LAK on r²SCAN geometries gives an O atom (bonded to 1 In, 1 Ga and 1 Zn; 3.90 Å from the defect) at interstitial H (charge +1; as a hydroxyl; nearest metals Zn at 2.2 Å, Ga at 2.3 Å, In at 2.4 Å, In at 2.6 Å and Zn at 2.7 Å) in amorphous form of InGaZnO₄ (remark: such values missed their lab check; a learned potential made the glass) a quadrupole coupling C_Q of ¹⁷O of 3.26 MHz.